harmonic transition-state theory on optB88-vdW//rev-vdW-DF2 run on CHCHCHCHCHO* + O* -> CHCCHCHCHO* + OH* on Mo (110) (remark: the same calculation in rev-vdW-DF2 missed its lab check on barriers) finished: log10 of the forward rate constant in s⁻¹ at 200 °C, per site at unit coverages = -3.5, log10 of the forward rate constant in s⁻¹ at 300 °C, per site at unit coverages = -0.5, log10 of the forward rate constant in s⁻¹ at 400 °C, per site at unit coverages = 1.6, log10 of the reverse rate constant in s⁻¹ at 300 °C, per site at unit coverages = 3.0
harmonic transition-state theory on r2SCAN+rVV10//rev-vdW-DF2 run on CH2CHCHCH2O* + O* -> CH2CHCCH2O* + OH* on Ru (10-15) (remark: the same calculation in rev-vdW-DF2 missed its lab check on barriers) finished: log10 of the forward rate constant in s⁻¹ at 200 °C, per site at unit coverages = -6.1, log10 of the forward rate constant in s⁻¹ at 300 °C, per site at unit coverages = -2.8, log10 of the forward rate constant in s⁻¹ at 400 °C, per site at unit coverages = -0.4, log10 of the reverse rate constant in s⁻¹ at 300 °C, per site at unit coverages = -0.6